compound; space group; functional; result
U2Os3Ir; P6_3/mmc; DFT (r2SCAN); formation energy -0.27 eV/atom
Bi2CrMoO6; R3; DFT (r2SCAN); magnetic moment per atom 0.00 μB/atom